compound & case & functional & remark & core-level Ge 3d5/2 binding energy (from the vacuum level of the adsorbate-free surface, calibrated to one measured line) [eV] & core-level Ge 3d5/2 binding-energy shift (relative to the substrate's own line) [eV] \\
\hline
Ge(100)-(2×1), with one OH and one H on each dimer, and every OH on the same side of the row & surface Ge atom (bonded to 3 Ge, and to Cl of the adsorbate; 1.7 Å below the adsorbate-free surface's top heavy atom) beside reacted HCl (split into Cl (on Ge) and H2O (with OH from the slab, with no bond to the surface)), coverage 0.78 per nm² & HSE06 ΔSCF on r2SCAN+rVV10 geometries & a 3p hole stands in for the 3d one; other products may be lower & 34.63 & 0.67 \\